Crystal	Theory	Result
Si atom jump along Si(0)–Si(2+)–O (entry 28, d(Si–Si) = 2.46 Å, θ(Si–O–Si) = 136°) in Si(111)/SiO₂ interface model A at a strain of -2.0%	HSE	E_f (relative to the atom in c-Si) 2.52 eV; final-state energy relative to the initial state of the hop 1.00 eV
elementary sulfur diffusion step from O past Si(IV) to S occupying the O position in noncrystalline SiO₂ (structural model A, site 79, Si-O-Si bridges of 137° and 138°)	HSE06 (CP2K, on relaxed structures, arrangements: 3)	E_f (relative to the atom in c-Si) 0.68 eV
Ga hop along Si(II)-O-Si(II) (thick SiO₂/Si(001) interface, model E, across site 19, θ(Si-O-Si) = 150°)	HSE	E_f (relative to the atom in c-Si) 2.73 eV; final-state energy relative to the initial state of the hop 0.01 eV; migration energy barrier 0.4 eV
O migration along the O-Si⁴⁺-O path in a-SiO₂ (model A, site 80, Si-O-Si angles 138° and 171°)	r2SCAN (CP2K, relaxed)	E_f (relative to the atom in c-Si) 4.49 eV
C hop via O-Si⁴⁺-O (Si(001)/SiO₂ interface, model B, around site 32, ∠Si-O-Si 157°/152°, strain ε = +4.0%)	HSE06 (VASP, on a learned potential's structure, mesh: 2)	E_f (relative to the atom in c-Si) 3.80 eV
H hopping along P(for O)-Si⁴⁺-CH2(for O) in amorphous SiO2, model A (around 60: Si-O-Si 133° and 140°)	HSE06 (VASP, on relaxed structures, arrangements: 3)	E_f (relative to the atom in c-Si) -3.06 eV